formula	system	functional	remark	result
a free-standing (110) film of 12 cation layers cut from polar orthorhombic (Pca21) HfO2	polar axis c, bare	r2SCAN+rVV10	not checked against measurements	effective co-ordination number of cation layer 1, counting inwards from each face and averaging the two 5.3; effective co-ordination number of cation layer 2, counting inwards from each face and averaging the two 6.7; effective co-ordination number of cation layer 3, counting inwards from each face and averaging the two 6.9; effective co-ordination number of cation layer 4, counting inwards from each face and averaging the two 6.8; effective co-ordination number of cation layer 5, counting inwards from each face and averaging the two 6.8; effective co-ordination number of cation layer 6, counting inwards from each face and averaging the two 6.8
non-crystalline In–Ga–Zn oxide with [In]:[Ga]:[Zn] = 3:1:1	In atom (with a share of the trapped electrons; neighbours O at 2.17, 2.17, 2.18 and 2.40 Å; nearest metal Zn at 2.75 Å; 1.66 Å from the defect) at an O vacancy (charge 0; the missing O was bonded to 2 In and 2 Zn; nearest metals In at 1.7 Å, Zn at 2.1 Å, In at 2.2 Å, Zn at 2.6 Å and Ga at 3.2 Å)	DFT (r2SCAN)	a learned potential made the glass	change in s-orbital occupation in the atomic sphere relative to the same atom in the defect-free structure 0.14